DFT results

According to PET-OMat-S (machine-learned potential), ZnWN2 [P6_3mc, no. 186] has a ΔHf of -0.35 eV/atom.

At the HSE06 level, IrAg2CuAl4 [P3m1, no. 156] shows an elastic stiffness coefficient c33 of 177.8 GPa, an elastic stiffness coefficient c44 of 32.73 GPa, an isotropic Poisson ratio (VRH) of 0.358, a longitudinal sound velocity vl (polycrystalline) of 4.763 km/s, a vt (polycrystal) of 2.237 km/s and a Debye temperature from elastic constants of 298.7 K.